Relaxed structures from a DFT study of a free-standing (110) film of 4 cation layers cut from α-PbO2-type (Pbcn) GeO2; indexed on a 4.3 × 5.3 × 4.8 Å cell, with 3 H2O taken up on each face per 33 Å² cell

They can include metastable forms, forms that only their symmetry keeps from distorting, and reference structures, such as a clean host or a free molecule. Many lattices were held, and may come from another functional. Learned potentials proposed many of the starting structures, and made any amorphous part.

A film (16 Ge, 12 H and 38 O atoms), relaxed in r2SCAN+rVV10:
66
Lattice="4.773 0 0 0 6.8467 0 0 0 31" pbc="T T F"
O 0.297 1.797 7.006
H 1.065 1.321 7.359
H 0.303 2.665 7.443
H 3.68 1.174 7.722
H 3.513 4.538 7.717
O 2.898 0.911 8.287
O 4.256 4.291 8.283
H 0.159 5.726 8.746
H 2.299 2.268 8.782
O 2.031 3.098 9.308
O 0.362 6.531 9.306
Ge 3.561 0.49 9.933
Ge 3.583 3.915 9.961
O 2.722 5.591 10.046
O 4.429 2.172 10.062
O 1.987 0.938 10.862
O 0.396 4.365 10.853
Ge 1.192 2.617 11.008
Ge 1.187 6.046 11.007
O 4.376 0.005 11.632
O 2.77 3.432 11.644
O 0.376 2.394 12.672
O 2.002 5.816 12.669
Ge 3.577 3.208 13.305
Ge 3.574 6.632 13.297
O 2.76 1.458 13.424
O 4.393 4.881 13.422
O 0.374 0.227 14.226
O 2.004 3.651 14.232
Ge 1.189 1.9 14.354
Ge 1.189 5.324 14.355
O 4.391 2.715 14.984
O 2.762 6.137 14.982
O 2.004 1.671 16.016
O 0.376 5.096 16.019
Ge 3.576 2.486 16.647
Ge 3.576 5.908 16.645
O 4.391 0.736 16.769
O 2.761 4.159 16.774
O 0.374 2.928 17.576
O 2.007 6.352 17.578
Ge 1.191 1.178 17.695
Ge 1.189 4.601 17.704
O 2.764 1.992 18.328
O 4.39 5.417 18.331
O 0.385 0.954 19.357
O 1.99 4.381 19.369
Ge 3.58 1.769 19.992
Ge 3.574 5.186 19.994
O 2.783 0.021 20.147
O 4.374 3.447 20.138
O 2.043 2.214 20.938
Ge 1.197 0.47 21.039
O 0.337 5.641 20.955
Ge 1.175 3.896 21.068
O 4.418 1.288 21.692
O 2.749 4.702 21.695
H 4.687 2.118 22.218
H 2.546 5.508 22.254
O 1.872 0.098 22.717
O 0.511 3.475 22.713
H 1.293 3.216 23.279
H 1.13 6.7 23.285
H 2.693 1.73 23.558
H 3.453 3.074 23.639
O 2.686 2.599 23.994

A film (16 Ge, 12 H and 38 O atoms), relaxed in r2SCAN+rVV10:
66
Lattice="4.773 0 0 0 6.8467 0 0 0 31.9" pbc="T T F"
O 0.297 1.803 6.985
H 1.064 1.329 7.342
H 0.302 2.672 7.422
H 3.679 1.183 7.703
H 3.517 4.549 7.699
O 2.899 0.923 8.271
O 4.26 4.302 8.266
H 0.161 5.738 8.729
H 2.302 2.28 8.766
O 2.035 3.111 9.291
O 0.365 6.543 9.289
Ge 3.565 0.504 9.916
Ge 3.587 3.928 9.944
O 4.433 2.185 10.045
O 2.726 5.604 10.028
O 1.991 0.951 10.846
O 0.401 4.378 10.836
Ge 1.197 2.63 10.992
Ge 1.191 6.059 10.99
O 4.381 0.019 11.615
O 2.776 3.446 11.627
O 0.383 2.409 12.657
O 2.009 5.831 12.653
Ge 3.585 3.224 13.289
Ge 3.583 6.648 13.281
O 2.767 1.474 13.408
O 4.4 4.897 13.406
O 0.382 0.243 14.211
O 2.012 3.667 14.216
Ge 1.198 1.916 14.34
Ge 1.197 5.34 14.337
O 4.399 2.732 14.969
O 2.77 6.155 14.965
O 2.014 1.69 16.004
O 0.384 5.116 16.002
Ge 3.586 2.507 16.633
Ge 3.585 5.932 16.629
O 4.4 0.758 16.757
O 2.772 4.181 16.758
O 0.384 2.95 17.559
O 2.016 6.373 17.563
Ge 1.2 1.199 17.688
Ge 1.198 4.623 17.685
O 2.771 2.014 18.319
O 4.4 5.445 18.313
O 0.397 0.98 19.353
O 2.001 4.407 19.35
Ge 3.59 1.795 19.983
Ge 3.586 5.215 19.973
O 2.792 0.05 20.138
O 4.382 3.472 20.102
O 2.049 2.241 20.945
O 0.346 5.665 20.939
Ge 1.211 0.5 21.046
Ge 1.194 3.906 21.042
O 4.424 1.316 21.686
O 2.761 4.718 21.678
H 4.653 2.135 22.239
H 2.494 5.518 22.225
O 1.872 0.08 22.707
O 0.528 3.511 22.693
H 4.614 4.158 22.912
H 1.096 6.727 23.275
H 3.549 6.745 23.527
O 4.278 6.277 23.982
H 4.054 6.302 24.915

A film (16 Ge, 12 H and 38 O atoms), relaxed in r2SCAN+rVV10:
66
Lattice="4.773 0 0 0 6.8467 0 0 0 31.9" pbc="T T F"
H 0.719 1.517 6.987
O 0.491 1.53 7.919
H 1.221 1.059 8.37
H 3.673 1.077 8.621
H 0.154 3.646 8.984
O 2.896 0.877 9.188
O 4.24 4.294 9.202
H 2.274 2.285 9.67
H 0.115 5.668 9.656
O 2.007 3.086 10.217
O 0.344 6.488 10.209
Ge 3.557 0.458 10.849
Ge 3.574 3.898 10.853
O 4.422 2.139 10.956
O 2.719 5.563 10.951
O 1.975 0.908 11.757
O 0.386 4.332 11.793
Ge 1.181 2.589 11.922
Ge 1.178 6.009 11.912
O 2.767 3.397 12.545
O 4.37 6.824 12.542
O 0.366 2.36 13.582
O 1.995 5.79 13.577
Ge 3.568 3.182 14.21
Ge 3.566 6.605 14.208
O 2.75 1.431 14.332
O 4.382 4.854 14.337
O 0.366 0.2 15.138
O 1.995 3.624 15.138
Ge 1.18 1.873 15.265
Ge 1.18 5.297 15.265
O 4.382 2.69 15.893
O 2.752 6.114 15.893
O 1.997 1.65 16.927
O 0.368 5.073 16.931
Ge 3.569 2.466 17.557
Ge 3.569 5.889 17.557
O 4.384 0.716 17.681
O 2.754 4.139 17.685
O 0.367 2.908 18.488
O 2 6.332 18.49
Ge 1.184 1.158 18.608
Ge 1.182 4.582 18.616
O 2.757 1.973 19.24
O 4.383 5.398 19.243
O 0.378 0.937 20.27
O 1.984 4.364 20.281
Ge 3.573 1.753 20.904
Ge 3.567 5.171 20.907
O 2.777 0.006 21.061
O 4.368 3.431 21.051
O 2.038 2.198 21.851
O 0.33 5.626 21.868
Ge 1.191 0.455 21.954
Ge 1.17 3.88 21.98
O 4.412 1.272 22.606
O 2.743 4.686 22.607
H 4.681 2.103 23.132
H 2.54 5.492 23.167
O 1.867 0.08 23.631
O 0.508 3.46 23.626
H 1.29 3.199 24.192
H 1.126 6.68 24.2
H 2.688 1.71 24.476
H 3.45 3.053 24.561
O 2.681 2.578 24.913
